Calculations on Zn3In2O6 (P1) with r²SCAN yield a calculated Kane energy parameter of the lowest vertical band-to-band transition of 1.57 eV.
Calculations on As2Bi4Se3 (P-3m1, No. 164) with r²SCAN yield a crystal density of 7.81 g/cm³, an E_hull (compound itself excluded from the hull) of 34 meV per atom and a cohesive energy per atom of 2.71 eV per atom.
Calculations on hydrazine bisborane (Pc, No. 7) with HSE06 yield a calculated electronic band gap of 7.53 eV.
Calculations on a (103)-oriented surface of Ga5Mn4Ru (P4/mmm, No. 123) with r²SCAN yield a vacuum work function of 4.30 eV.
Calculations on a (001)-oriented surface of O5RbTl3 (Pnma, No. 62) with r²SCAN yield a specific surface energy of 0.65 J m⁻².
With r2SCAN+rVV10, we obtain for black phosphorus (P) a net magnetic moment μ of 0.00 μ_B/atom.
With r2SCAN+U+rVV10, we obtain for orthorhombic copper germanate a Γ_4ph/Γ_total of heat-carrying phonons at room temperature (r2SCAN+U, BTE) of 18.0 % and a r2SCAN+U BTE phonon MFP at 50% thermal conductivity accumulation at room temperature of 16.7 nm.
With r2SCAN+rVV10, we obtain for Ag2F8Sn (C2/m, No. 12) a calculated electronic band gap of 0.77 eV.